Calculated properties

At the DFT (r2SCAN) level, the Fe (bcc) Sigma 19 (116)/[1-10] symmetric tilt boundary (remark: r2SCAN probably overstates its magnetism) shows a nearest-neighbor Fe-Fe distance of 2.36 Å.